Simulation summary

When the (221) surface of A15 Zr3Sn (Pm-3n) is calculated with r²SCAN, the surface energy σ is 1.61 J/m^2.
When Sn4TeSe3(001) surface (#6) is calculated with r2SCAN+rVV10, the surface energy σ is 0.26 J/m^2.
We ran r²SCAN on Nb3Si2(211) surface (#127) and found that its surface energy σ is 2.13 J/m^2.
We ran r²SCAN on ThCo2Ga3(21-30) surface (#191) and found that its surface energy σ is 1.40 J/m^2.
We ran r²SCAN on Mg3TaIr4(110) surface (#229) and found that its surface energy σ is 2.21 J/m^2.
We ran r²SCAN on Hf3InO(001) surface (#63) and found that its surface energy σ is 1.62 J/m^2.
When rock-salt BeTe(100) surface is calculated with r²SCAN (remark: perhaps lowered by a distortion), the surface energy σ is 0.04 J/m^2.
We ran r2SCAN+rVV10 on the (112) surface of Ag2ZnSnS4 (I-42m) and found that its surface energy σ is 0.64 J/m^2.
When Ta7Mo5(112) surface (#123) is calculated with r²SCAN, the surface energy σ is 2.99 J/m^2.
We ran r²SCAN on the (111) surface of Sr2V3O9 (Cc) (remark: may be polar) and found that its surface energy σ is 0.72 J/m^2.
When YZrB4(10-12) surface (#191) is calculated with r²SCAN, the surface energy σ is 2.37 J/m^2.
We ran r2SCAN+rVV10 on the (11-22) surface of NbBe2 (P63/mmc) and found that its surface energy σ is 2.84 J/m^2.
We ran r2SCAN+rVV10 on the (12-30) surface of Sm3WO6Cl3 (P63/m) and found that its surface energy σ is 0.84 J/m^2.
When Mn3Cu5(010) surface (#65) is calculated with r²SCAN, the surface energy σ is 1.64 J/m^2.
We ran r2SCAN+rVV10 on GaAl4Sb5(110) surface (#44) and found that its surface energy σ is 0.87 J/m^2.
We ran r²SCAN on Hf3C2O(010) surface (#71) and found that its surface energy σ is 1.78 J/m^2.